r2SCAN predicts that MgK₂Cl₂F₂ in I4/mmm has a ρ_calc of 2.58 g/cm3 and a formation energy with respect to competing phases of 82 meV per atom.